First-principles data

| formula | symmetry | system | theory | electronic density of states near the Fermi level (within about 0.4 eV) [states/eV per atom] |
|---|---|---|---|---|
| Zn₂Pt₇Ca₃ | #12 | - | r2SCAN | 0.471 |
| ordered TaWS₃.₅Te₀.₅ | #1 | niobium-for-tantalum substitution (4-fold site), 1 out of 4 | HSE06+D3(BJ) | 0.337 |